Calculated properties

Sr2AuGa3Ge4 (space group P-4m2) / DFT-r2SCAN / states at the Fermi level: 0.24 per eV per atom
ZrCu4Ga (space group F-43m) / DFT-r2SCAN / states at the Fermi level: 0.56 per eV per atom
BaPtAl4 (space group Pmma) / DFT-r2SCAN / states at the Fermi level: 0.22 per eV per atom
ScMoC2 (space group P63/mmc) / DFT-r2SCAN / states at the Fermi level: 0.69 per eV per atom
CaZn2Al4 (space group Cmmm) / DFT-r2SCAN / states at the Fermi level: 0.29 per eV per atom
Ag2Au7Ge2 (space group Immm) / DFT-r2SCAN / states at the Fermi level: 0.28 per eV per atom
Fe3Pd12Au (space group P4/mmm) / DFT-r2SCAN / states at the Fermi level: 0.65 per eV per atom
YScGaGe (space group Amm2) / DFT-r2SCAN / states at the Fermi level: 0.40 per eV per atom
MgMnRu2C (space group P4/mmm) / DFT-r2SCAN / states at the Fermi level: 0.59 per eV per atom
CrPd5As (space group P4/mmm) / DFT-r2SCAN / states at the Fermi level: 0.53 per eV per atom
Pd3CuZn (space group Cmcm) / DFT-r2SCAN / states at the Fermi level: 0.30 per eV per atom
Hf2AuAl2 (space group C2/m) / DFT-r2SCAN / states at the Fermi level: 0.36 per eV per atom